Formula  Space group  System  Functional  Result
Ag2ZnSiS4  Pc  holes  HSE06 with spin–orbit coupling  maximum power factor divided by relaxation time at room temperature with a Seebeck coefficient magnitude of at least 100 μV/K 8.7 ×10¹⁰ W/(m K² s)
Ba2PCl  R-3m  at 300 K  r²SCAN+rVV10  lattice thermal conductivity 2.6 W m-1 K-1; lattice thermal conductivity without isotope scattering 2.6 W m-1 K-1; lattice thermal conductivity including grain-boundary scattering (100 nm grains) 2.1 W m-1 K-1; phonon thermal diffusivity Dph 2.3 mm²/s; heat capacity at constant volume (Cv) 1.15 MJ/(m³ K); mode-heat-capacity-weighted average anharmonic linewidth as a percentage of frequency 3.0
MoNbCa2O6  P2_1/c  at 600 kelvin  r²SCAN+U  size of cubic forces relative to harmonic forces in per cent for classical thermal motion 22; four-phonon share of heat-carrying phonon scattering in per cent 16; wave-like tunneling share of κL in percent 25
Ga3In2P3S3  Pmm2  at 600 kelvin  r2SCAN meta-GGA  cutoff frequency for 50% of the phonon heat transport in 100 nm grains 67 cm^-1; cutoff frequency for 90% of the phonon heat transport in 100 nm grains 170 cm^-1
Y2O2(CN2)  P63/mmc  electrons  HSE06 with spin–orbit coupling  Seebeck coefficient α for a doping density of 1e+18/cm³ at 600 K -564 μV K⁻¹; Seebeck coefficient α for a doping density of 1e+19/cm³ at 600 K -366 μV K⁻¹; Seebeck coefficient α for a doping density of 1e+20/cm³ at 600 K -182 μV K⁻¹; Seebeck coefficient α for a doping density of 1e+21/cm³ at 600 K -70 μV K⁻¹
CeCdAsO  P4/nmm  -  r2SCAN meta-GGA  calculated bandgap 0.61 eV
AgYBaTeSe2  Cmcm  -  HSE06 with spin–orbit coupling  intrinsic a-axis conductivity normalised by the relaxation time τ at 900 K 0.00074 ×10¹⁸ per Ω m s; undoped conductivity σ along lattice vector b divided by scattering time τ at 900 K 0.00012 ×10¹⁸ per Ω m s; c-axis electrical conductivity per relaxation time σ/τ of the undoped material at 900 K 0.00037 ×10¹⁸ per Ω m s
forsterite (magnesium orthosilicate)  Pnma  n-type carriers  r²SCAN with spin–orbit coupling  Seebeck coefficient α for a doping density of 1e+18/cm³ at room temperature -384 μV K⁻¹; Seebeck coefficient α for a doping density of 1e+19/cm³ at room temperature -195 μV K⁻¹; Seebeck coefficient α for a doping density of 1e+20/cm³ at room temperature -59 μV K⁻¹